Calculated properties

RPBE run on single molybdenum atom on the (100) face of aluminum (remark: the same calculation in r2SCAN+rVV10 missed its lab check on barriers; the adatom is metastable, as it's lower once it enters or rearranges the surface; functionals disagree on its spin) finished: barrier for exchange with a surface atom = 0.110 eV
r2SCAN+rVV10 run on a single Ru adatom on Ta(110) with Sn in a quarter of its top layer (remark: not checked against measurements; the added element's arrangement is assumed) finished: barrier for exchange with a surface atom = 0.942 eV